Calculated properties

At the DFT (r2SCAN) level, the (011) surface plane of CaBiVO5 (Pbca, #61) (O termination above CaV, from the bulk band edges) shows an electron affinity of 2.71 eV.
At the DFT (r2SCAN) level, the (01-11) surface plane of Ba3Y2WO9 (P-3m1, #164) (O termination above Ba, from the bulk band edges) shows an electron affinity of 1.42 eV.
According to DFT (r2SCAN), the (10-1) surface plane of Sc2Se3 (scandium(III) selenide) (C2/c, #15) (Sc2Se3 termination above Sc2Se3, from the bulk band edges) has an electron affinity of 4.56 eV.
At the hybrid DFT (HSE06) level, the (10-11) surface plane of Ba3Y(BO3)3 (R-3, #148) (half a plane of YO2 termination above 2 O, from the bulk band edges) shows an electron affinity of 0.41 eV.
At the r2SCAN+U level, the (10-10) surface of 2H-BaMnO3 (P63/mmc) (ending in Ba over O, from the bulk band edges) shows an electron affinity of 1.73 eV.
At the hybrid DFT (HSE06) level, the (10-11) surface of K3Mo2Br9 (P63/m) (ending in Br over K, from the bulk band edges) shows an electron affinity of 2.93 eV.
At the DFT (r2SCAN) level, the (101) surface plane of BaHfN2 (P4/nmm, #129) (Ba termination above N, from the bulk band edges) shows an electron affinity of 0.98 eV.
At the hybrid DFT (HSE06) level, the (100) surface of CdZn3S4 (P-43m) (ending in half a plane of Zn over 2 S, from the bulk band edges) shows an electron affinity of 3.36 eV.
According to hybrid DFT (HSE06), the (0001) surface plane of PtSe2 (platinum diselenide) (R-3m, #166) (Se termination above Pt, Se and Se, from the bulk band edges) has an electron affinity of 4.65 eV.
At the DFT (r2SCAN) level, the (101) surface plane of Bi2Cu2O2TeS (P4mm, #99) (Te termination above O, from the bulk band edges) shows an electron affinity of 4.64 eV.
At the DFT (r2SCAN) level, the (010) surface plane of Ca2BiO2(AsO4) (Cmc2_1, #36) (2 O termination above OAs, from the bulk band edges) shows an electron affinity of 3.26 eV.
At the r2SCAN+U level, the (11-1) surface plane of Rb4Fe2O5 (C2/c, #15) (RbO termination above Rb, from the bulk band edges) shows an electron affinity of 0.23 eV.